Task: estimate the rev-vdW-DF2 on r2SCAN+rVV10 geometries result for the reaction Si-O + HF → Si-F + H-O of one molecule with one Si-O bond in FSG (SiOF) with 7 at.% F (modeled as Si$_{36}$F$_{8}$O$_{68}$) (site-averaged over 3 representative bonds) (remark: the same calculation in r2SCAN+rVV10 missed its lab check on reaction energies; the glass is a bond-switching model).
Answer: reaction energy (from the free gas and the empty glass, negative if favourable) 0.03 eV

Task: estimate the rev-vdW-DF2 on r2SCAN+rVV10 geometries result for the reaction Si-OH + H2O → Si-OH + H2O of one molecule with one Si-OH bond in a-SiO$_{2}$ (1 OH per 6 Si, Si$_{36}$O$_{75}$H$_{6}$ supercell) (at a representative 1.62 Å Si–O bond, with the attacked Si coordinated by 4 O, and the leaving O by 1 H and 1 Si at 118° to that bond) (remark: the same calculation in r2SCAN+rVV10 missed its lab check on reaction energies; the glass is a bond-switching model; an exchange, so it measures only a rearrangement of the glass).
Answer: reaction energy (from the free gas and the empty glass, with the by-product removed to the gas, negative if favourable) 0.01 eV

Q: What does RPBE//rev-vdW-DF2 give for the reaction CH3N* → CH3* + N* on Si/Ti-terminated Ti5Si3(0001) (remark: the program warned about an electronic state)?
A: The activation barrier from the adsorbed reactant is 1.38 eV.

Q: What does optB88-vdW//PBE0-D3(BJ) give for the gas-phase reaction cyclo[C(CH3)CH2CH2CHCHCH] → cyclo[C(CH3)CHCH2CHCHCH] + H (remark: not checked against measurements)?
A: The reaction enthalpy at 298 K is 304.9 kJ/mol.

Q: What does PBEsol + Landauer transport give for substitutional Ru on Sc sites at the Σ5 (310)[001] STGB in L1₂ Al$_{3}$Sc (solute coverage of 1.89 nm⁻²) (remark: the same calculation in r2SCAN missed its lab check on pure metals' clean boundaries; may not be converged)?
A: The specific resistance added to the clean boundary's is 0.44 fΩ m², the specific resistance is 2.20 fΩ m², the mean electron reflection probability is 56.1 % and the Landauer conductance per area is 0.2552 ×10¹⁵ S/m².

Q: What does PBEsol ΔSCF on r2SCAN+rVV10 geometries give for an N atom (bonded to N) of intact adsorbed N2O on non-crystalline Al$_{2}$O$_{3}$ carrying 7.2 fluorine atoms per nm² of surface (coverage 0.90 × 10¹⁴ cm⁻²) (remark: not checked against measurements; one small patch, and a learned potential made the glass; the surface is metastable, as it has a lower form; less sure, as electrons probably drifted into a level that the hole pulls down)?
A: The core-level N 1s binding-energy shift (relative to N bonded to N in gaseous N2O) is 0.70 eV.

Q: What does scalar-relativistic r2SCAN give for an isolated pair of neutral Ge and Cs atoms (lowest electronic state found, spin-unrestricted)?
A: The net number of unpaired spins (0.8 Å apart) is 1, the net number of unpaired spins (0.9 Å apart) is 1, the net number of unpaired spins (1 Å apart) is 1, the net number of unpaired spins (1.1 Å apart) is 1, the net number of unpaired spins (1.2 Å apart) is 1 and the net number of unpaired spins (1.3 Å apart) is 1.

Q: What does RPBE on r2SCAN geometries give for an added Na atom in a-TiN (geometry-optimized from the largest cavities, site average) (remark: not checked against measurements; a learned potential made the glass; the glass settled further at some sites)?
A: The solution energy (against bulk Na) is 1.14 eV.

Q: What does DFT (r2SCAN) give for an O atom (of a hydroxyl; neighbours Ga at 1.93 Å (which has 4 O), In at 2.36 Å (6 O), Zn at 2.44 Å (5 O); H at 0.967 Å; 0.97 Å from the defect) at interstitial H (charge +1; as a hydroxyl; nearest metals Ga at 2.5 Å, Zn at 2.7 Å, In at 2.9 Å, Ga at 3.0 Å and In at 3.0 Å) in low-density non-crystalline InGaZnO$_{4}$ (mass density 5.24 g/cm³) (remark: such values missed their lab check; a learned potential made the glass)?
A: The quadrupole coupling C_Q of ¹⁷O is -6.76 MHz and the field-gradient asymmetry η is 0.29.

Q: What does DFT (PBEsol) give for Sn at the coincidence boundary between Cu (111) and 3C-SiC (-1-1-1) terminated by C (one solute per 0.72 nm² of interface, lattice-matched at 13:9 surface cells with a 13.9° twist, mismatch strain of -1.4% and -1.4% taken up by SiC) (remark: the same calculation in r2SCAN missed its lab check; an idealized interface, with no sites tried inside the SiC; includes a transfer of charge that parted faces wouldn't have)?
A: The Rice-Wang change in the work of separation per solute atom (negative if embrittling) (solute on the SiC fracture surface) is -2.40 eV.

Q: What does LAK on r2SCAN geometries give for an O atom (bonded to 1 In, 2 Ga and 1 Zn; to 1 In and 2 Ga without the defect; 2.78 Å from the defect) at an O vacancy (charge +2; the missing O was bonded to 2 In, 1 Ga and 1 Zn; nearest metals Ga at 1.7 Å, Zn at 2.1 Å, In at 2.4 Å, In at 2.5 Å and In at 3.5 Å) in a-In–Ga–Zn–O with cation ratio In:Ga:Zn = 2:3:1 (remark: such values missed their lab check; a learned potential made the glass; includes a lasting rearrangement of the glass)?
A: The quadrupole coupling C_Q of ¹⁷O is 2.22 MHz.

Task: estimate the r2SCAN+rVV10 result for polar orthorhombic (Pca21) Hf0.5Zr0.5O2 with Mg on 3.12% of the cation sites and compensating vacancies on 1.56% of the O sites ((001) film at -1% biaxial strain, one quasi-random Zr16Hf15MgO63 cell, uniform polarization reversal with the polar and spacer layers swapping roles) (remark: this method missed its lab check; real films switch at far lower fields).
Answer: intrinsic coercive field from the path's steepest slope (forward) 11.8 MV/cm and intrinsic coercive field from the path's steepest slope (backward) 10.4 MV/cm

Task: estimate the PBE0-D3(BJ)//ωB97X-D3(BJ) result for the gas-phase dissociative electron attachment e⁻ + MoF5(NHtBu) → MoF5⁻ + NHtBu (remark: not checked against measurements).
Answer: thermochemical threshold energy at 0 K -1.07 eV

Task: estimate the HSE06 ΔSCF on r2SCAN+rVV10 geometries result for an O atom (in OH; bonded to H, and to Si of the surface) of reacted atomic O (turned into OH (with H from the slab, on Si)) on H-terminated 4H-SiC(0001) (one H per surface Si) (coverage 1.02 × 10¹⁴ cm⁻²) (remark: other products may be lower).
Answer: core-level O 1s binding energy (from the vacuum level of the adsorbate-free surface, calibrated to one measured line) 537.26 eV

Task: estimate the transition-state theory on rev-vdW-DF2//r2SCAN+rVV10 result for the reaction [C5H4N]* + HfCl4 → Cl* + [C5H4N]HfCl3* at a full inhibitor layer of pyridine (bound by pyridine → C5H4N* + ½ H2; 4.6 per nm²) on bare molybdenum(110) (A = 1.54 nm², P = 10 Pa) (remark: not checked against measurements; the product can fall back, so it assumes a further step that takes 1 s; with estimated vibrations).
Answer: log10 of the net rate per site in s⁻¹, ignoring competing reactions (150 °C) -10.9, log10 of the net rate per site in s⁻¹, ignoring competing reactions (250 °C) -11.4 and log10 of the net rate per site in s⁻¹, ignoring competing reactions (350 °C) -11.6

Q: What does hybrid DFT (HSE06) give for the Σ31 (7-32)[11-2] symmetric tilt grain boundary in diamond-cubic Si (remark: from thin grains and few k-points, so it can be tenths of an eV off; may depend on the cell's size)?
A: The calculated band gap is 1.49 eV, the highest occupied level relative to the bulk valence band maximum is -0.14 eV and the lowest empty level relative to the bulk conduction band minimum is 0.22 eV.